Calculated properties

| crystal | space group | system | theory | remark | result |
|---|---|---|---|---|---|
| tetragonal Mg4In2N | #141 | neutral vacancy on the magnesium sublattice (11-fold site), supercell size: 28 atoms | WC | - | density of electronic states g(E) within roughly 0.4 eV on either side of the Fermi level 0.261 states/eV per atom |
| monoclinic H2MnAsO5 | #15 | neutral lithium interstitial, pure-element reservoirs, 36-atom supercell | vdW-DF2 | not the ground state; doubtful: it includes the strain energy of another functional's geometry | defect formation energy -2.20 eV |